Computed values

Ag3HfCl7 (Cm) was studied in GGA-PBEsol (remark: doubtful), where its hole mass (harmonic mean over directions) equals 2.248 m_e.

Within HSE, CdO<sub>3</sub>Pb<sub>2</sub> (#139) is found to have a formation energy of -1.0 eV/atom.

WRh (Amm2) (on the lattice of CrRh) was studied in GGA-PBEsol, where its density of states within about 0.4 eV of the Fermi level equals 0.724 states/eV per atom.

Within PET-MAD-S 1.6 (machine-learned potential), BiCuLi<sub>2</sub>S<sub>4</sub> (#7) is found to have a lowest optical phonon at the zone centre (negative if imaginary) of 43.58 cm⁻¹.

CrFe<sub>5</sub>Tl<sub>2</sub> (#139) was studied in PET-OMat-S (machine-learned potential), where its shear modulus (Hill average) equals 34.45 GPa, its Young's modulus (Hill average) equals 91.86 GPa, its elastic constant C11 equals 157.1 GPa, its elastic constant C12 equals 34.79 GPa, its elastic constant C13 equals 75.75 GPa and its elastic constant C33 equals 143.0 GPa.

Co<sub>7</sub>Pb (#139) was studied in EAM (force field) (remark: without LO-TO splitting), where its highest zone-center phonon frequency equals 273 cm-1.

Within GGA-PBEsol, B<sub>2</sub>PdPt<sub>5</sub> (#71) (fixed PdNi<sub>5</sub>B<sub>2</sub> cell) is found to have a density of states within about 0.2 eV of the Fermi level of 0.410 states/eV per atom, a shear modulus (Hill average) of 128.3 GPa, a Young's modulus (Hill average) of 366.2 GPa, a Poisson's ratio (Hill average) of 0.427, a longitudinal speed of sound in a polycrystal of 6.648 km/s and a transverse speed of sound in a polycrystal of 2.369 km/s.

Within rVV10, C9H9ClO3 (P21) (at 2 GPa) is found to have a lowest optical phonon at the zone centre (negative if imaginary) of 42.59 cm⁻¹.

Hg<sub>3</sub>PbSTe<sub>3</sub> (#160) was studied in SevenNet-0 (machine-learned potential), where its elastic constant C44 equals 3.37 GPa, its Poisson's ratio (Hill average) equals 0.415, its longitudinal speed of sound in a polycrystal equals 2.301 km/s, its transverse speed of sound in a polycrystal equals 0.876 km/s and its elastic Debye temperature equals 89.07 K.

Within DFT-LDA, HfSe<sub>8</sub>Sn<sub>2</sub>W (#156) is found to have a density of states within about 0.4 eV of the Fermi level of 0.235 states/eV per atom.

Measurements on SrCl2 (cubic, Fm-3m) find a formation enthalpy of -2.864 eV/atom (298 K). Within DFT-LDA, strontium chloride (#194) is found to have a formation energy of -2.6 eV/atom.

Within PBEsol+DMFT, ClCs<sub>2</sub>F<sub>5</sub>MnNa (#107) is found to have a largest lasting moment of a d shell in the paramagnet of 3.912 μB and a largest instantaneous moment of a d shell of 3.960 μB.